Computed values

| Compound | Space group | Theory | Result |
|---|---|---|---|
| LiMg2Ag3 | P-3m1 | DFT-PBE | c-axis unscreened plasma energy 7.765 eV; directionally averaged resistivity–mean free path product 9.393 10⁻¹⁶ Ω m²; ρ0λ within the basal plane 9.274 10⁻¹⁶ Ω m²; ρλ along the c-axis 9.641 10⁻¹⁶ Ω m²; MgAg–LiAg mixing energy (Pm-3m endmembers as reference) -2.089 meV per atom; polycrystalline Poisson's ratio ν (Hill average) 0.352 |
| trigonal Cu2RuSc3 | P-3m1, trigonal | DFT-PBE | c-axis unscreened plasma energy 4.974 eV; directionally averaged resistivity–mean free path product 10.43 10⁻¹⁶ Ω m²; ρ0λ within the basal plane 10.87 10⁻¹⁶ Ω m²; ρλ along the c-axis 9.642 10⁻¹⁶ Ω m²; ScRu–ScCu mixing energy (Pm-3m endmembers as reference) -38.08 meV per atom; polycrystalline Poisson's ratio ν (Hill average) 0.316 |
| trigonal Al2Ru3Si | P-3m1, trigonal | DFT-PBEsol | c-axis unscreened plasma energy 5.458 eV; directionally averaged resistivity–mean free path product 8.361 10⁻¹⁶ Ω m²; ρ0λ within the basal plane 7.899 10⁻¹⁶ Ω m²; ρλ along the c-axis 9.468 10⁻¹⁶ Ω m²; RuAl–RuSi mixing energy (Pm-3m endmembers as reference) -55.76 meV per atom; polycrystalline Poisson's ratio ν (Hill average) 0.278 |
| trigonal AlRu3Zr2 | P-3m1, trigonal | DFT-PBEsol | c-axis unscreened plasma energy 4.866 eV; directionally averaged resistivity–mean free path product 16.27 10⁻¹⁶ Ω m²; ρ0λ within the basal plane 19.61 10⁻¹⁶ Ω m²; ρλ along the c-axis 12.14 10⁻¹⁶ Ω m²; polycrystalline Poisson's ratio ν (Hill average) 0.304; longitudinal sound velocity vl (polycrystalline) 6.047 km s⁻¹ |